- PtCu (C2, No. 5): DFT-PBEsol ΔHf -0.10 eV/atom
- Fe8Co7Ni (P4/mmm, No. 123), at 3 GPa: LDA (VWN) theoretical E_gap 0.00 eV
- Al3PAs2 (P3m1, No. 156), +1% biaxial strain in the (0001) plane, other dimensions held: DFT-PBEsol (remark: without LO-TO splitting) highest phonon wavenumber at q = 0 (without LO–TO splitting) 419 1/cm
- YSc2InN4 (I4/mmm, No. 139), -0.8% uniaxial strain along [110]: SevenNet-0 (machine-learned potential) E_strain 0.641 meV per atom, applied uniaxial stress (σ > 0 for tension) -1.983 GPa
- Sn3STe2 (P-3m1, No. 164): PET-OMAD-S (machine-learned potential) mean atomic volume 28.3 Å^3/atom
- ordered Hf0.5Zr0.5SnTe4, 2D form: WC theoretical E_gap 0.00 eV
- MnAs2O6 (P-31m): LAK maximum local spin moment 4.594 μB
- Sn3Si (P-4m2): PBE0 theoretical E_gap 0.00 eV